Formula, Space group, Method, Nearest neighbours (Pu–Cl) [Å], Nearest neighbours (Cs–Cl) [Å]
Cs3Pu2Cl8, P-1, r2SCAN+U, 2.76, 3.38